Formula & Symmetry & System & Method & Remark & Result \\
\hline
ZrIrSb & F-43m & - & PBEsol & - & lowest q = 0 optical phonon frequency ν$_{opt}$ (minus sign if imaginary) 173.3 1/cm; average electronic part of the relative permittivity 16.04; n$_{avg}$ (long-wavelength limit, mean over directions) 4.005; optical birefringence (extraordinary minus ordinary) 0.000 \\
Zn2Ga3ScO8 & R-3m & on the lattice of Zn2Ga3AlO8 & PBEsol & - & calculated minimum direct band gap 2.933 eV \\
Hf$_{3}$VC$_{2}$Si$_{2}$ & P3m1 & - & HSE06 & - & DOS near E$_{F}$ (about ±0.2 eV) 0.253 states/eV per atom; DOS spin polarization near E$_{F}$ -2.96 %; max. atomic spin moment m$_{s}$ 1.020 μ_B \\
SrAg$_{4}$Sb$_{2}$ & R-3m & - & SCAN+rVV10 & - & DOS near E$_{F}$ (about ±0.2 eV) 0.142 states/eV per atom \\
L12 Ni$_{3}$Fe & - & ε = -3% along [110], all other strain components zero & r2SCAN & without LO-TO splitting & maximum zone-center phonon frequency (no LO-TO splitting) 323 1/cm \\
MnNiCu & I4mm & - & PBEsol & without LO-TO splitting & maximum zone-center phonon frequency (no LO-TO splitting) 259 1/cm \\
Mo$_{6}$GeSi$_{2}$ & P-62m & - & PET-OMat-S (machine-learned potential) & - & B$_{0}$ 227 GPa \\
GeNb$_{3}$C$_{3}$Sn & Pmm2 & +1.5% biaxial strain parallel to (001) & r2SCAN+rVV10 & - & cell parameter a 3.522 angstrom; cell parameter along the b axis 3.537 angstrom; unit-cell parameter c 10.89 angstrom; density ρ 6.196 g/cm3; ⟨d$_{NN}$⟩ 2.154 angstrom; shortest C nearest-neighbour distance 2.034 angstrom \\